antipolar Pbca phase of HfO₂ with 3.12% cation-site Sc and 1.56% anion-site H substitution, no applied stress, one SQS realization with cell contents Hf₃₁ScO₆₃H by LDA (remark: not checked against measurements) -> shortest lattice parameter of the pseudocubic cell 4.948 Å, intermediate pseudocubic lattice parameter 5.002 Å, longest pseudocubic lattice parameter 5.172 Å
hydroxylated m-ZrO₂(1̄11) slab with 4.5 bridge-bonded OH per nm² of surface, C atom (bonded to 2 H and 2 C; one of 2 alike) of intact adsorbed butanal, areal coverage of 0.75 per square nanometer by r2SCAN on r2SCAN+rVV10 geometries (remark: a bond of the surface opens) -> ground-state QTAIM charge of C 0.12 e, Bader atomic charge q(C) in the core-hole final state, hole charge counted -1.06 e, change in adsorbate Bader electron population from the ground state to the core-hole state (overestimates electron transfer) 0.18
the gas-phase insertion MoBr4 + SiH2 → Mo(SiH2Br)Br3 by PW6B95-D3(BJ)//ωB97X-D3(BJ) (remark: the same calculation in ωB97M-V missed its lab check on transition metals' reaction enthalpies) -> enthalpy change of the reaction at 298 K -231.3 kJ/mol
diamond cubic Si (#227), S–Sn complex (SSi–SnSi), charge +1, spin 1/2, about C3v symmetry, nucleus: Si with 4 Si at 2.36 Å, 5.86 Å from the atom with the most spin, mean of 6 alike by r2SCAN on HSE06 geometries (remark: probably depends on the cell's size; the isotropic part lacks core polarization) -> ²⁹Si isotropic hyperfine coupling constant -15.8 MHz, anisotropic part b of the silicon-29 hyperfine interaction (where A∥ = a + 2b) -0.52 MHz
amorphous In-Ga oxide (In:Ga = 1:2), O atom (bonded to 1 In and 2 Ga; 3.82 Å from the defect) at interstitial H (charge +1; as a hydroxyl; nearest metals Ga at 2.5 Å, Ga at 2.6 Å, Ga at 2.8 Å, Ga at 2.9 Å and In at 3.1 Å) by r²SCAN (remark: not checked against measurements; a learned potential made the glass; includes a lasting rearrangement of the glass; without the cell's charged background, about 0.2 eV higher per unit of positive charge; with the core hole its sign may differ) -> initial-state O 1s binding energy relative to the average for oxygen in the defect-free film -0.09 eV, initial-state ΔBE(O 1s) vs. the same atom without the defect 0.24 eV
2D In₂S₃ monolayer of the α-In₂Se₃ structure type, at +1% biaxial strain, in a form with sixfold metals and the middle anion off-centre, on the polar form's lattice by LDA (remark: not checked against measurements) -> relative energy (polar phase set to zero) -20.77 meV per 5-atom cell
first transition state in the aqueous cleavage of the Si-N bond of Si(NH2)(OH)2-NHSiH3 (a cluster model of silicon nitride) by HO2⁻ (keeping its O-O bond), 3 further explicit waters, etchant at 1 mol/L, associative path; at this point: Si-O forms by B3LYP-D4/C-PCM -> distance between the central Si and the leaving N 1.731 Å, imaginary frequency magnitude 109 cm⁻¹, length of the forming Si–O bond 2.460 Å, bond angle between the attacking and departing groups 80 deg
indium gallium oxide (amorphous, 1 In per 1 Ga), sample 7, generated by quenching, no defect introduced by r2SCAN ΔSCF (remark: such values missed their lab check; a learned potential made the glass) -> shift in mean XPS binding energy difference (O 1s − In 3d), referenced to crystalline In₂O₃ 0.12 eV, change in the average O 1s − Ga 2p binding energy difference relative to crystalline β-Ga₂O₃ -0.34 eV
unfunctionalized RuO₂(110), ordered monolayer of the thiol C12H26S (R-SH → RS* + H*, R = dodecyl, H* on a surface anion), coverage 3.4 molecules nm⁻², 2 per surface cell by BEEF-vdW on rev-vdW-DF2 geometries (remark: this kind of calculation missed its lab check; r2SCAN+rVV10's magnetism here may be an artefact; such changes were mostly too negative; without spin, though the layer may be magnetic) -> work function shift relative to the uncoated surface -0.81 eV
zircon (ZrSiO₄), Au interstitial defect (Auᵢ), in the most stable geometry along its diffusion pathway by GGA-PBEsol (remark: not checked against measurements) -> Ω_rel for q = +1 with EF at the valence-band maximum 13.5 Å³, ΔV_rel (q = +1, EF = EC) 17.7 Å³
borophosphosilicate glass with three B and two P to 14 Si (modelled as Si28B6P4O75), reaction P=O + HCl → P(Cl)-OH of one molecule with one P=O bond, at one 1.45 Å bond picked for a low transition state, with the attacked P bonded to 4 O, and the double bond's O to 1 P by PBE0-D3(BJ) on r2SCAN+rVV10 geometries (remark: the glass is a bond-switching model) -> calculated zone-center band gap of the bare supercell before adding the molecule 7.81 eV, calculated Eg(Γ) of the cell in the reactant complex 7.25 eV, calculated Eg(Γ) of the product cell 6.98 eV
Al-site W at the coincidence interface of Al₃Sc(111) on O-terminated α-quartz SiO₂(0001), area per solute 0.87 nm², supercell with 3:4 surface cells, rotation angle 30°, in-plane strains in SiO₂ of 1.7% and 1.7% by RPBE (remark: the same calculation in r2SCAN missed its lab check; an idealized interface, with no sites tried inside the SiO2; the partner has distorted; a lower structure may exist; the conductor would break within itself first; the fracture surfaces are metastable; the bare oxygen-rich face may have a lower form) -> Rice-Wang strengthening energy per solute atom (positive = strengthening, negative = embrittling), solute remaining on the Al₃Sc surface 0.25 eV
zinc-blende GaAs, As–B complex (AsGa–BGa), charge 0, Cs symmetry, local vibrational mode: the highest of 3 by r²SCAN -> harmonic vibrational frequency shift on substituting ¹⁰B for the defect's ¹¹B 23.7 cm⁻¹
V_O near the a-Al₂O₃/a-SiO₂ interface, 5.2 Å into the amorphous Al2O3 from interface 1, total charge 0, reaction: among the atoms of the O vacancy + H2, a step that breaks Al-O, Al-H, Al-H, Al-O, Al-H and Al-O and forms Al-O, Al-O, Al-O and Al-H by r²SCAN (remark: one path at one site in one model; not checked against measurements) -> energy change from the isolated neutral site and gaseous H₂ to the initial state -1.42 eV
conversion of adsorbed C₂H₅ and adsorbed oxygen into adsorbed C₂H₄ and adsorbed OH on Ir(100) by RPBE//rev-vdW-DF2 (remark: not checked against measurements) -> ΔE of reaction with adsorbates at infinite separation -0.48 eV
beta-Si₃N₄, P–vacancy complex (PSi–VN), N site with 3 Si ligands, mean bond length 1.74 Å, net spin moment 1 μB when the charge is -1 and 0 μB when it is -2 by r²SCAN (remark: one charge is never the lowest (negative U)) -> mass-weighted lattice relaxation ΔQ between the -1 and -2 charge states 2.65 amu^½ Å, largest atomic displacement between the -1 and -2 charge states 0.35 Å
V_O near the SiO₂/GaN interface on the polar faces of GaN, 1.1 Å into the amorphous SiO2 from interface 2, the N face, (000-1), of GaN against SiO2, total charge 0, reaction: Si-Si + a free H atom → Si• + H-Si, or a bridge of H by RPBE (remark: one path at one site in one model; not checked against measurements) -> activation energy of the forward reaction 0.43 eV, barrier height for the reverse reaction 1.42 eV, ΔE = E_final − E_initial -0.99 eV
SiH₃CH₃* → SiH₂CH₃* + H* over Si-terminated tetragonal MoSi₂(112) in the presence of 6.5 CH₃ per nm², cell cross-section 1.24 nm^2 by rev-vdW-DF2 (remark: this method missed its lab check on clean surfaces' barriers; the surface itself rearranges; the layer rearranges into a lower form than its reference; the layer has a lower arrangement that the search missed; the barrier may be far too high, as the path may not begin at the reactant's lowest pose; counts from the reactant's rearranged layer; the top may be too high, as its layer is in a higher form than the reactant's; may include a further rebuilding of the surface; the barrier may be far too high, as the top wasn't joined to the reactant; no saddle, as the path falls straight to the products) -> barrier along the proposed path, relative to the adsorbed reactant 0.70 eV
shorted capacitor of polar (Pca21) Hf0.5Zr0.5O2 (001) on Ti-ended TiN(111) and under Ta-ended TaN(111), 8 cation planes thick, ordered alloy, rock-salt TiN and rock-salt TaN strained to fit the film, abrupt single-domain model, polarization counted from cubic fluorite, polarized away from the top interface by PBEsol on r2SCAN+rVV10 geometries (remark: not checked against measurements; an electrode reconstructed; the film became distorted at an interface) -> Ez in the film (+z along the out-of-plane polarization) -3.2 MV/cm
diffusion of the pair of substitutional Cl and a vacancy on Al sites along the Σ5 (310)[001] symmetric tilt grain boundary in θ-CuAl2 by r²SCAN (remark: not checked against measurements) -> [001] migration barrier 1.51 eV
hydroxyl-terminated monoclinic HfO₂(1̄11) with 2.3 terminal and 2.3 bridged OH per nm², band of the antisymmetric Hf-O stretch of O bonded to three Hf and Mo (mixed with the symmetric Mo-F stretch of F bonded to Hf and Mo; the 2nd highest in wavenumber of 3 such; one mode per cell) at the reacting site after the step O-MoF5* + H2O → O-MoF4(OH)* + HF (earlier: MoF6 binds at O-H and loses F as HF), supercell cross-section 1.3 nm² by rev-vdW-DF2 (remark: not checked against measurements; other bonds also changed, which the equation doesn't show; the product may have lower forms) -> out-of-plane IR intensity per cell 1.9 km/mol
TMS-capped α-cristobalite SiO₂(101) (2.4 OTMS/nm², 2.4 OH/nm²), etch step (*O)Si(CH3)3 + HF(g) + MeOH(g) → (*O)SiF(CH3)2 + CH3OH(g) + CH4(g) (HF replacing CH3, with MeOH as the proton's relay), 1.63 nm^2 surface supercell by r2SCAN+rVV10 (remark: not checked against measurements) -> co-adsorption energy of both molecules before reaction (negative if bound) -1.35 eV, overall reaction energy, separated reactants to separated products -1.84 eV, energy of the separated products relative to the separated reactants, at the most favourable site found -2.02 eV, reaction energy with products still adsorbed, relative to the separated reactants -2.79 eV
ligand-exchange intermediate for RuCl₂(CO)₃(g) + Al(CH₃)₃(g) → Ru(CH₃)Cl(CO)₃(g) + Al(CH₃)₂Cl(g), singlet state, old and new bonds both present by ωB97M-V//ωB97X-D3(BJ) (remark: not checked against measurements) -> relative enthalpy at 298 K (vs. separated reactants) -173.2 kJ/mol
Mo((CH3)3CN)2Cl2 adsorbed on Mo(110) precovered with 9.1 O per nm², cell cross-section 1.75 nm^2 by rev-vdW-DF2 (remark: an adsorbed state may be short-lived; it may split as it lands) -> Mo–Cl bond length in the adsorbate 2.65 Å